We ran DFT-PBEsol on KCd2GaSe4 (I-4) and found that its elastic constant C33 is 57.26 GPa, its elastic constant C44 is 0.32 GPa and its Poisson's ratio (Hill average) is 0.464.

When BaSnV2O8 (P-3m1, #164) is calculated with PBEsol+U, the elastic constant C33 is 97.68 GPa, the elastic constant C44 is 21.07 GPa, the Poisson's ratio (Hill average) is 0.339, the longitudinal speed of sound in a polycrystal is 5.070 km/s, the transverse speed of sound in a polycrystal is 2.501 km/s and the elastic Debye temperature is 330.2 K.

We ran vdW-DF2 on Ca2HgI4 (R-3m, #166) and found that its elastic constant C33 is 12.88 GPa, its elastic constant C44 is 3.94 GPa and its Poisson's ratio (Hill average) is 0.265.

When Ti4C2GeSn (P-6m2, #187) is calculated with DFT-PBEsol, the elastic constant C33 is 298.0 GPa, the elastic constant C44 is 118.5 GPa, the Poisson's ratio (Hill average) is 0.215, the longitudinal speed of sound in a polycrystal is 7.076 km/s, the transverse speed of sound in a polycrystal is 4.264 km/s and the elastic Debye temperature is 585.6 K.

We ran DFT-PBEsol on Sc3SiN (P4/mbm, #127) and found that its elastic constant C33 is 217.3 GPa, its elastic constant C44 is 76.61 GPa, its Poisson's ratio (Hill average) is 0.244, its longitudinal speed of sound in a polycrystal is 7.886 km/s, its transverse speed of sound in a polycrystal is 4.589 km/s and its elastic Debye temperature is 603.1 K.

We ran DFT-PBEsol on InB3As2Sb2 (P-4m2, #115) and found that its elastic constant C33 is 170.1 GPa, its elastic constant C44 is 68.29 GPa, its Poisson's ratio (Hill average) is 0.235, its Vickers hardness (empirical estimate) is 9.000 GPa, its longitudinal speed of sound in a polycrystal is 5.389 km/s and its transverse speed of sound in a polycrystal is 3.171 km/s.

When BaCaZn2Ga2 (P-3m1) is calculated with hybrid DFT (HSE06), the elastic constant C33 is 66.70 GPa, the elastic constant C44 is 23.31 GPa, the Poisson's ratio (Hill average) is 0.198, the longitudinal speed of sound in a polycrystal is 4.101 km/s, the transverse speed of sound in a polycrystal is 2.516 km/s and the elastic Debye temperature is 283.2 K.

We ran rev-vdW-DF2 on Sn2SSe2Te (P3m1) and found that its elastic constant C33 is 27.77 GPa, its elastic constant C44 is 9.53 GPa and its Poisson's ratio (Hill average) is 0.315.